Computed values

compound & system & method & remark & result \\
\hline
the reaction CH3CHCH2* → CH3CHCH* + H* on Si-terminated NiSi2(111) & - & harmonic transition-state theory on optB88-vdW//rev-vdW-DF2 & the same calculation in rev-vdW-DF2 missed its lab check on barriers & log10 of the forward rate constant in s⁻¹ (200 °C) -0.5; log10 of the forward rate constant in s⁻¹ (300 °C) 1.9; log10 of the forward rate constant in s⁻¹ (400 °C) 3.6; log10 of the backward rate constant in s⁻¹ (300 °C, per site at unit coverages) 1.9; log10 of the reaction probability per collision from the gas (300 °C) -6.8 \\
reaction H2* → 2 H* on Al-terminated θ-CuAl2(001) precovered with 2.7 (Cp) per nm² & 1.83 nm² surface supercell & harmonic transition-state theory on r2SCAN+rVV10//rev-vdW-DF2 & the same calculation in rev-vdW-DF2 missed its lab check on clean surfaces' barriers & log10 of the forward rate constant in s⁻¹ (200 °C) 2.2; log10 of the forward rate constant in s⁻¹ (300 °C) 3.6; log10 of the forward rate constant in s⁻¹ (400 °C) 4.6; log10 of the backward rate constant in s⁻¹ (300 °C, per site at unit coverages) 3.8; log10 of the reaction probability per collision from the gas (300 °C, if the layer doesn't block it) -8.8 \\
decomposition CH$_{3}$N* → CH$_{2}$N* + H* over Al-terminated γ-TiAl(110) & - & harmonic transition-state theory on rev-vdW-DF2 & this method missed its lab check on barriers & log10 of the forward rate constant in s⁻¹ (200 °C) 2.7; log10 of the forward rate constant in s⁻¹ (300 °C) 4.3; log10 of the forward rate constant in s⁻¹ (400 °C) 5.5; log10 of the backward rate constant in s⁻¹ (300 °C, per site at unit coverages) 2.8 \\
loss of one H atom from adsorbed CH$_{3}$N(CH$_{2}$)CH$_{3}$ to the Pt(111) surface, leaving CH$_{3}$N(CH$_{2}$)CH$_{2}$* and H* & - & harmonic transition-state theory on rev-vdW-DF2 & this method missed its lab check on barriers & log10 of the forward rate constant in s⁻¹ (200 °C) 8.5; log10 of the forward rate constant in s⁻¹ (300 °C) 9.6; log10 of the forward rate constant in s⁻¹ (400 °C) 10.4; log10 of the backward rate constant in s⁻¹ (300 °C, per site at unit coverages) 7.5 \\
reaction MoH2Cp2* → MoH2(Cp)* + (Cp)* on Mo/N-terminated β-Mo2N(001) & - & harmonic transition-state theory on RPBE//rev-vdW-DF2 & it probably has a faster way to split & log10 of the forward rate constant in s⁻¹ (200 °C) 13.0; log10 of the forward rate constant in s⁻¹ (300 °C) 13.1; log10 of the forward rate constant in s⁻¹ (400 °C) 13.1; log10 of the backward rate constant in s⁻¹ (300 °C, per site at unit coverages) 8.0; log10 of the reaction probability per collision from the gas (300 °C) 0.0 \\
decomposition of adsorbed AlH(CH$_{3}$) to adsorbed AlH and adsorbed CH$_{3}$ on Al/Ni-terminated NiAl(110) & - & harmonic transition-state theory on optB88-vdW//rev-vdW-DF2 & the same calculation in rev-vdW-DF2 missed its lab check on barriers & log10 of the forward rate constant in s⁻¹ (200 °C) 1.8; log10 of the forward rate constant in s⁻¹ (300 °C) 3.6; log10 of the forward rate constant in s⁻¹ (400 °C) 4.8; log10 of the backward rate constant in s⁻¹ (300 °C, per site at unit coverages) 11.9 \\
loss of one F atom from adsorbed CFO to the Ru(0001) surface, leaving CO* and F* & - & harmonic transition-state theory on RPBE//rev-vdW-DF2 & - & log10 of the forward rate constant in s⁻¹ (200 °C) 8.8; log10 of the forward rate constant in s⁻¹ (300 °C) 9.5; log10 of the forward rate constant in s⁻¹ (400 °C) 10.0; log10 of the backward rate constant in s⁻¹ (300 °C, per site at unit coverages) -1.5 \\
N$_{2}$H$_{4}$ + Cl → NH$_{2}$NH + HCl reaction with all species adsorbed on Cu(111) & - & harmonic transition-state theory on optB88-vdW//rev-vdW-DF2 & the same calculation in rev-vdW-DF2 missed its lab check on barriers; a lower minimum lies just before the saddle & log10 of the forward rate constant in s⁻¹ (200 °C, per site at unit coverages) 0.9; log10 of the forward rate constant in s⁻¹ (300 °C, per site at unit coverages) 2.8; log10 of the forward rate constant in s⁻¹ (400 °C, per site at unit coverages) 4.1 \\